Computed values

Calculations on Co₂PdNi (P6̄m2) with r2SCAN meta-GGA yield a magnetic moment of 1.23 μB per atom.

With r2SCAN+rVV10, we obtain for LiFeAl2O6 (C2/m) (remark: not the ground state) a magnetic moment of 0.30 μB per atom.